DFT results

amorphous Ga2O3, Ga atom (neighbours O at 1.91, 1.94, 1.94, 2.00 and 2.08 Å; nearest metal Ga at 2.84 Å; 5.34 Å from the defect) at interstitial H (charge 0; as a hydroxyl; nearest metals Ga at 2.2 Å, Ga at 2.6 Å, Ga at 2.7 Å, Ga at 2.7 Å and Ga at 2.7 Å) / HSE06 on r2SCAN geometries (remark: a learned potential made the glass; this form is never the stable one in HSE06) / s-orbital spin population in the atom's PAW sphere 0.004 electrons / p-orbital spin population in the atom's PAW sphere 0.003 electrons / spin-up minus spin-down d occupation in the atom's PAW sphere 0.001 electrons
non-polar orthorhombic HfO2 (space group Pbcn) with substitutional molybdenum at 12.5% of cation sites and charge-compensating vacancies at 6.25% of cation sites, stress-free, one quasi-random Hf26Mo4O64 cell / r2SCAN+rVV10 / cell volume divided by the number of cation sites 35.98 Å3
bare Ir(111), Mo atom (in ClMoO2; bonded to 2 O and Cl, and to Ir of the surface) of the adsorbed product of the step MoO2Cl2 → MoO2Cl* + Cl*, coverage 0.98 per nm² / PBEsol ΔSCF on r2SCAN+rVV10 geometries (remark: its lab check passed, but had no case like this; its calibration, in a metal, may not carry over; the product may have lower forms; less sure for a transition metal in a compound) / Mo 3d5/2 BE (vs. E_F, one-point calibration to experiment) 229.45 eV
transition state of the gas-phase reaction Al(CH3CH(CH3)O)(CH3)2 + cyclo[CH2SiH2CH2SiH2] → Al(CH2SiH2CH2SiH2OCH(CH3)2)(CH3)2, singlet path; second reactant: a molecular model of a carbosilane ring of two Si; surface modeled: a low-k organosilicate / ωB97X-D3(BJ) (remark: another of the model's groups binds in the highest saddle, which may lie too low) / abs(ν_imag) 159 cm⁻¹ / length of the additional Al-H bond between the two reactants 2.08 Å / order of the additional aluminum-hydrogen bond between the two reacting species from Mayer analysis 0.13 / net charge of the first reactant fragment from Hirshfeld population analysis 0.03 e
Br atom elimination from TaCl3Br2 upon gas-phase electron capture to leave the TaCl3Br⁻ anion / r2SCAN-D4//ωB97X-D3(BJ) (remark: not checked against measurements; a ground state's spin is unsure) / thermodynamic energy threshold E_thr at 0 K 1.31 eV
Si, substitutional boron atom next to a substitutional zinc atom, charge 0, spin 1/2, about Cs symmetry, nucleus: Zn with 3 Si at 2.34 to 2.42 Å, part of the defect, 2.42 Å from the atom with the most spin / DD-PBE0 on HSE06 geometries (remark: the ground state is unsure; probably depends on the cell's size; the isotropic part lacks core polarization) / isotropic part of the zinc-67 hyperfine coupling -15.4 MHz / axial hyperfine parameter b(⁶⁷Zn) (where A∥ = a + 2b) 8.44 MHz
amorphous InGaZnO4 (a-InGaZnO4), In atom (neighbours O at 2.08, 2.10, 2.14, 2.17 and 2.20 Å; nearest metal Ga at 3.04 Å; 5.9 Å from the defect) at an O vacancy holding one H (charge 0; as H on metal; the missing O was bonded to 1 In, 1 Ga and 1 Zn; nearest metals Ga at 1.8 Å, In at 2.0 Å, Zn at 2.5 Å, Zn at 2.8 Å and Ga at 3.6 Å) / r2SCAN meta-GGA (remark: not checked against measurements; a learned potential made the glass; it may ionize in a larger cell; this method's Ga and In couplings were 30 to 70% too small in two measured radicals; the isotropic part lacks core polarization; this form is never the stable one in HSE06) / ¹¹⁵In isotropic hyperfine coupling constant 116 MHz / ¹¹⁵In HFCC (smallest-magnitude principal component) 115 MHz / ¹¹⁵In HFCC (intermediate-magnitude principal component) 115 MHz / ¹¹⁵In hyperfine interaction along the principal axis of strongest coupling 119 MHz
Ge–Ge bond cleavage in GeH(SiH3)2-GeH3 (SiGe cluster model) by H2O in aqueous solution, 3 further explicit waters, in pure water, direct path with no adduct / LC-ωPBE-D3(BJ)/SMD//B3LYP-D4 (remark: this method missed its lab check; ωB97M-V's barriers for Ge and SiGe are far above those from measured etch rates) / ΔG‡(25 °C, largest rise from reactants or any earlier minimum) 205.4 kJ/mol / base-10 logarithm of the per-bond Eyring rate (s⁻¹) in neat water at 25 °C -23.2
MoSi2 (space group I4/mmm), Cl on Si's site / r2SCAN meta-GGA (remark: not checked against measurements) / ΔE_f relative to the most stable Cl site (Mo-rich limit set by E_f = 0 for a native defect) 0.00 eV / ΔE_f relative to the most stable Cl site (Si-rich limit set by E_f = 0 for a native defect) 2.58 eV / relative formation energy of Cl (most stable site = 0) at chemical potentials midway between the two limits 0.00 eV
slab model of the orthorhombic Pca21 Hf0.5Zr0.5O2 (011) surface (free-standing, 4 cation layers), polar axis c, Hf and Zr in alternate planes, with 1 × (OH⁻ added on the positive face and H⁺ added on the negative face) per 37 Å² cell / r2SCAN+rVV10 (remark: not checked against measurements) / effective co-ordination number of cation layer 1, counting inwards from the face with positive bound polarisation charge 5.7 / effective co-ordination number of cation layer 2, counting inwards from the face with positive bound polarisation charge 6.5 / effective co-ordination number of cation layer 3, counting inwards from the face with positive bound polarisation charge 6.7 / effective co-ordination number of cation layer 4, counting inwards from the face with positive bound polarisation charge 5.2
oxygen vacancy near the a-Al2O3/a-InGaZn4O7 interface, 3.0 Å into the amorphous Al2O3 from interface 2, at a site bonded to 3 Al, Fermi level at the VBM of amorphous InGaZn4O7, against O2 molecules / r2SCAN meta-GGA (remark: one site in one model; includes a wider rearrangement of the stack; not converged with the cell's size; a lower structure may be missing; not checked against measurements) / E_form(q = +2) 2.14 eV
amorphous indium zinc oxide with an atomic In:Zn ratio of 1:1, Zn atom (bonded to 4 O at 1.94 to 2.04 Å), defect-free, quenched sample 4 / LAK on r2SCAN geometries (remark: such values missed their lab check; a learned potential made the glass) / C_Q (e²qQ/h) of ⁶⁷Zn 16.1 MHz
bare Cu(111), reaction Hf(NMe2)4 → Hf(NMe2)3* + NMe2* (Hf(NMe2)4 = tetrakis(dimethylamido)hafnium) at a full inhibitor layer of 1-hexyne (bound by BuCCH → C6H9* + ½ H2; 6.1 per nm²), 1.48 nm² cell / optB88-vdW//r2SCAN+rVV10 (remark: not checked against measurements; a surface atom is drawn up, over an unknown barrier; from a constrained structure, not a true saddle; its electronic state is in doubt) / apparent barrier (transition state vs. separated reactants) 3.23 eV / activation energy E_a referenced to the adsorbed state 3.88 eV
AlMe2(OiPr) adsorbed on bare Ru(0001), coverage 0.99 per nm², intact / r2SCAN+rVV10 (remark: at best metastable, as a reacted form is lower in r2SCAN+rVV10) / adsorbate charge state from Bader charge analysis (net charge, electron gain negative) 0.25 e / adsorbate-induced work function change -1.28 eV
reaction Rh(C2H4)2(Cp)* → Rh(cyclo[CCHCHCHCH])(C2H4)2* + H* on Al/Rh-terminated RhAl(110) / RPBE//rev-vdW-DF2 (remark: this method puts whole depositions too far uphill) / reaction energy for separately adsorbed reactants and products 0.09 eV
amorphous indium zinc oxide with an atomic In:Zn ratio of 1:2, O atom (bonded to 1 In and 2 Zn at 1.90 to 2.10 Å), defect-free, quenched sample 1 / HSE06 on r2SCAN geometries (remark: such values missed their lab check; a learned potential made the glass) / C_Q (e²qQ/h) of ¹⁷O 3.72 MHz
fluorinated monoclinic HfO2(-111), with 18.3 F per nm², O atom (bonded to C; one of 5 alike) of intact adsorbed Mo(CO)6, coverage 0.76 per nm² / r2SCAN ΔSCF on r2SCAN+rVV10 geometries (remark: not checked against measurements; the surface is metastable, as it has a lower form; a bond of the surface opens) / core-level O 1s binding-energy shift (relative to O bonded to C in gaseous hexacarbonylmolybdenum) -0.11 eV / initial-state part of the O 1s shift (relative to O bonded to C in gaseous hexacarbonylmolybdenum) 0.63 eV / final-state (screening) part of the O 1s shift (relative to O bonded to C in gaseous hexacarbonylmolybdenum) -0.74 eV
gaseous AsO2H, name: hydridodioxoarsenic / ωB97M-V//ωB97X-D3(BJ) / cation relaxation energy (E_relaxed − E_neutral geometry) -0.43 eV / energy of the optimised anion relative to the vertically formed anion -1.33 eV
clean amorphous Al2O3, full inhibitor layer of (dimethylamino)trimethylsilane (bound by SiMe3(NMe2) → SiC4H12N* + CH3*), 1.11 nm² cell, 0.9 molecules per nm² / r2SCAN+rVV10 (remark: one more molecule would fit; one patch of a glass that a learned potential made) / slab E_HOMO (vacuum level = 0) -5.12 eV / slab CBM position on the absolute (vacuum) energy scale -0.87 eV
fluorite-type CoSi2, silicon vacancy / DFT (PBEsol) (remark: not checked against measurements) / formation energy relative to the unstrained crystal at -1.5% hydrostatic volume strain -102 meV / formation energy relative to the unstrained crystal at +1.5% hydrostatic volume strain 85 meV / strain-induced change in formation energy, (001) biaxial strain of -2% -144 meV / strain-induced change in formation energy, (001) biaxial strain of +2% 56 meV / strain-induced shift in formation energy, uniaxial stress along [100], ε = -1% -19 meV / strain-induced shift in formation energy, uniaxial stress along [100], ε = +1% 11 meV
Mo(110), with half a layer of O in threefold hollows (2×1), O atom (bonded to N, and to Mo of the surface) of intact adsorbed N2O, coverage 0.89 per nm² / r2SCAN+rVV10 (remark: at best metastable, as a reacted form is lower) / O–N bond length 1.31 Å / interatomic distance of the O-Mo bond (adsorbate to substrate) 2.15 Å / vertical distance above the highest heavy atom of the adsorbate-free surface 1.1 Å
the gas-phase dissociation AlH3 → AlH2 + H / PBE0-D3(BJ)//ωB97X-D3(BJ) (remark: not checked against measurements) / ΔE_diss(0 K) 3.37 eV
β-Si3N4(0001) with 6.0 NH2 and 6.0 NH per nm², band of the Si-N stretch of NH2 bonded to Si (mixed with the motion of the slab's own bonds; 3 modes per cell) at the reacting site before the step N-H* + Hf(NEtMe)4 → N-Hf(NEtMe)3* + HNEtMe, 1.5 nm² cell / DFT (PBEsol) (remark: not checked against measurements) / IR intensity per cell from the dynamic dipole normal to the surface 45 km/mol
isolated neutral Sc–Cs atom pair, lowest electronic state found, head-on collision, by centre-of-mass energy / scalar-relativistic CCSD(T) (remark: not checked against measurements) / minimum internuclear distance at a collision energy of 1 eV 2.604 Å / minimum internuclear distance at a collision energy of 3 eV 2.223 Å / minimum internuclear distance at a collision energy of 10 eV 1.860 Å / minimum internuclear distance at a collision energy of 30 eV 1.530 Å / minimum internuclear distance at a collision energy of 100 eV 1.174 Å / minimum internuclear distance at a collision energy of 300 eV 0.884 Å
isolated neutral Cl–Cr atom pair, lowest electronic state found, classical scattering by the repulsive part of the potential, by centre-of-mass energy / scalar-relativistic LDA (remark: not checked against measurements) / elastic momentum-transfer cross section Q_m at 100 eV 3.08 Å² / elastic momentum-transfer cross section Q_m at 300 eV 1.84 Å² / elastic momentum-transfer cross section Q_m at 1000 eV 0.915 Å² / elastic momentum-transfer cross section Q_m at 3000 eV 0.420 Å²
pseudomorphic V on Mo(100) / r2SCAN+rVV10 / biaxial coherency strain relative to the film's own unstrained body-centered cubic (100) plane (positive in tension) 5.7 %
reaction Ni(iPr-amd)2* + H* → Ni(iPr-amd)* + HiPr-amd* on Ni/Si-terminated NiSi(111) precovered with 2.6 H per nm², 1.54 nm² cell, HiPr-amd: N,N'-diisopropylacetamidine, iPr-amd: N,N'-diisopropylacetamidinate / rev-vdW-DF2 (remark: a lower path may have been missed) / Ni–N distance in the transition state, breaking bond 2.29 Å / nitrogen-hydrogen distance in the activated complex (bond being formed) 1.79 Å / TS imaginary mode frequency with a frozen slab (absolute value) 77 cm⁻¹ / net charge on the adsorbate at the saddle point (Bader partitioning) -1.42 e
HfO2 in the antipolar Pbca structure, dual-substituted on the cation sublattice with 6.25% Al and 6.25% Nb, stress-free, one quasi-random Hf28Al2Nb2O64 cell / r2SCAN meta-GGA (remark: not checked against measurements) / total energy relative to the ferroelectric orthorhombic phase (Pca21) 7.2 meV per formula unit
bilayer of a-Al2O3 on top of a-InGaZnO4, model's 4 O atoms bonded to two Ga and two Zn in the amorphous InGaZnO4 in a stack / PBEsol on HSE06 geometries (remark: atoms' shifts narrowly missed their lab check; one small model of the interface) / ⟨ΔE_B⟩ of O 1s (initial state, zero at the mean line inside the amorphous InGaZnO4) 0.27 eV / lowest initial-state contribution to the oxygen 1s chemical shift from the mean peak position inside the amorphous InGaZnO4 -0.27 eV / highest initial-state O 1s binding energy shift with respect to the average inside the a-InGaZnO4 1.04 eV
CH3CCC(CH3)O_ads → CH3C(O)CCCH2_ads + H_ads step on the Ru/Si-terminated surface of CsCl-type RuSi(110) / harmonic transition-state theory on RPBE//rev-vdW-DF2 / log10(k_1/s⁻¹), forward step, T = 200 °C 4.1 / log10(k_1/s⁻¹), forward step, T = 300 °C 5.6 / log10(k_1/s⁻¹), forward step, T = 400 °C 6.7 / log10 of the reverse reaction rate per site in s⁻¹ at unit coverages and 300 °C 9.4 / log10 of the fraction of gas-phase collisions with the surface that lead to reaction at 300 °C -5.6
gaseous IrF / ωB97M-V//PBE0-D3(BJ) (remark: spin-orbit coupling is treated only roughly) / ΔE(BS singlet − triplet) 32.3 kJ/mol
splitting of chemisorbed NH2 into adsorbed NH and a hydrogen adatom on Si-terminated WSi2(112) with the tetragonal structure / harmonic transition-state theory on RPBE//rev-vdW-DF2 (remark: the surface itself rearranges) / log10(k_1/s⁻¹), forward step, T = 200 °C -6.9 / log10(k_1/s⁻¹), forward step, T = 300 °C -3.6 / log10(k_1/s⁻¹), forward step, T = 400 °C -1.3 / log10 of the reverse reaction rate per site in s⁻¹ at unit coverages and 300 °C -1.8